Computed values

- [In(OH)(H<sub>2</sub>O)<sub>5</sub>]2+ cation in aqueous media, octahedral, S = 0: B3LYP-D4/C-PCM with 12 explicit outer waters average In–OH bond length 2.099 Å, mean In–O(aqua) distance 2.227 Å, ⟨n<sub>HB</sub>⟩ donated to outer-shell waters 10, mean count of accepted hydrogen bonds from outer-sphere water 3.5